Computed values

## Sb2S3 in P21/c, at 600 K
r²SCAN+rVV10 results
median heat-carrier MFP: 9.5 nm
median group velocity of heat-carrying phonons: 1.5 km/s
median phonon scattering time for heat-carrying modes: 6.1 ps

## F₂Ga₂GeO₄ in Pnma, at T = 600 K
r²SCAN results
median heat-carrier MFP: 45 nm
median group velocity of heat-carrying phonons: 3.5 km/s
median phonon scattering time for heat-carrying modes: 9.7 ps

## Mg₂O₇V₂ in C2/c, at T = 300 K
r²SCAN results
median heat-carrier MFP: 9.4 nm
median group velocity of heat-carrying phonons: 2.7 km/s
median phonon scattering time for heat-carrying modes: 4.0 ps

## AuCr₂Se₄ in Fd3̄m, at T = 600 K
r²SCAN results
median heat-carrier MFP: 34 nm
median group velocity of heat-carrying phonons: 1.6 km/s
median phonon scattering time for heat-carrying modes: 18 ps

## MgCoPdO4 in Imma, at 600 K
r²SCAN+U results
median heat-carrier MFP: 56 nm
median group velocity of heat-carrying phonons: 3.4 km/s
median phonon scattering time for heat-carrying modes: 14 ps

## Mg₃P₂ in P4₂/nmc, at T = 600 K
r²SCAN results
median heat-carrier MFP: 27 nm
median group velocity of heat-carrying phonons: 3.4 km/s
median phonon scattering time for heat-carrying modes: 6.2 ps

## MgO₆SiTe in P3̄1c, at T = 600 K
r²SCAN results
median heat-carrier MFP: 24 nm
median group velocity of heat-carrying phonons: 4.2 km/s
median phonon scattering time for heat-carrying modes: 4.5 ps

## Cu₃NbSe₃Te in R3m, at T = 600 K
r²SCAN results
median heat-carrier MFP: 35 nm
median group velocity of heat-carrying phonons: 1.9 km/s
median phonon scattering time for heat-carrying modes: 15 ps

## In₂N₂Sr in P6₃/mmc, at T = 300 K
r²SCAN results
median heat-carrier MFP: 41 nm
median group velocity of heat-carrying phonons: 2.6 km/s
median phonon scattering time for heat-carrying modes: 16 ps

## Ba3LaRhO6 in R-3c, at 600 K
r²SCAN results
median heat-carrier MFP: 13 nm
median group velocity of heat-carrying phonons: 2.5 km/s
median phonon scattering time for heat-carrying modes: 4.2 ps

## RuSeTe in P2₁3, at T = 300 K
r²SCAN results
median heat-carrier MFP: 67 nm
median group velocity of heat-carrying phonons: 2.9 km/s
median phonon scattering time for heat-carrying modes: 22 ps

## MnMoO₆Sr₂ in P2₁/c, at T = 300 K
r²SCAN+U results
median heat-carrier MFP: 24 nm
median group velocity of heat-carrying phonons: 3.0 km/s
median phonon scattering time for heat-carrying modes: 6.5 ps

## Au₂BaS₄Si in I222, at T = 600 K
r²SCAN+rVV10 results
median heat-carrier MFP: 6.1 nm
median group velocity of heat-carrying phonons: 1.3 km/s
median phonon scattering time for heat-carrying modes: 5.3 ps

## CdMg₁₄O₁₆Zn in Pmmm, at T = 300 K
r²SCAN results
median heat-carrier MFP: 220 nm
median group velocity of heat-carrying phonons: 5.3 km/s
median phonon scattering time for heat-carrying modes: 47 ps

## CuTaO3 in C2/m, at 600 K
r²SCAN results
median heat-carrier MFP: 16 nm
median group velocity of heat-carrying phonons: 2.2 km/s
median phonon scattering time for heat-carrying modes: 7.2 ps

## AgBi₂O₄ in P4/ncc, at T = 300 K
r²SCAN results
median heat-carrier MFP: 36 nm
median group velocity of heat-carrying phonons: 1.6 km/s
median phonon scattering time for heat-carrying modes: 22 ps

## BiCa₂O₆Sb in R3, at T = 600 K
r²SCAN results
median heat-carrier MFP: 18 nm
median group velocity of heat-carrying phonons: 2.7 km/s
median phonon scattering time for heat-carrying modes: 5.2 ps

## BaP₂S₈U in P4₂/mbc, at T = 300 K
r²SCAN+rVV10 results
median heat-carrier MFP: 48 nm
median group velocity of heat-carrying phonons: 1.8 km/s
median phonon scattering time for heat-carrying modes: 24 ps

## Bi₂ILuO₄ in P4/mmm, at T = 300 K
r²SCAN results
median heat-carrier MFP: 15 nm
median group velocity of heat-carrying phonons: 1.9 km/s
median phonon scattering time for heat-carrying modes: 9.4 ps

## CaH₆LaNa in P3, at T = 300 K
r²SCAN results
median heat-carrier MFP: 6.2 nm
median group velocity of heat-carrying phonons: 2.4 km/s
median phonon scattering time for heat-carrying modes: 2.2 ps

## As₂Mg₂O₈Sr in P1̄, at T = 300 K
r²SCAN results
median heat-carrier MFP: 27 nm
median group velocity of heat-carrying phonons: 3.0 km/s
median phonon scattering time for heat-carrying modes: 8.0 ps

## KNaGdNbO5 in P4/nmm, at 300 K
r²SCAN results
median heat-carrier MFP: 18 nm
median group velocity of heat-carrying phonons: 2.5 km/s
median phonon scattering time for heat-carrying modes: 6.8 ps

## CeFN in P4/nmm, at T = 600 K
r²SCAN results
median heat-carrier MFP: 2.6 nm
median group velocity of heat-carrying phonons: 3.1 km/s
median phonon scattering time for heat-carrying modes: 1.2 ps

## CuO₇P₂Pd in C2/c, at T = 300 K
r²SCAN results
median heat-carrier MFP: 41 nm
median group velocity of heat-carrying phonons: 2.9 km/s
median phonon scattering time for heat-carrying modes: 13 ps